Calculated properties

an isolated pair of neutral Cr and Ir atoms, lowest electronic state found by scalar-relativistic r2SCAN -> energy gap between the two lowest electronic configurations found at 0.4 Å 1 eV, energy gap between the two lowest electronic configurations found at 0.45 Å 0.39 eV, energy gap between the two lowest electronic configurations found at 0.5 Å 0.19 eV, energy gap between the two lowest electronic configurations found at 0.6 Å 0.77 eV, energy gap between the two lowest electronic configurations found at 0.7 Å 0.23 eV, energy gap between the two lowest electronic configurations found at 0.8 Å 0.15 eV
two-atom system of uncharged Ar and I in free space, lowest electronic state found by scalar-relativistic r2SCAN -> energy gap between the two lowest electronic configurations found at 0.35 Å 0.50 eV, energy gap between the two lowest electronic configurations found at 0.4 Å 0.36 eV, energy gap between the two lowest electronic configurations found at 0.45 Å 0.53 eV, energy gap between the two lowest electronic configurations found at 0.6 Å 0.34 eV, energy gap between the two lowest electronic configurations found at 0.8 Å 0.25 eV, energy gap between the two lowest electronic configurations found at 0.9 Å 0.51 eV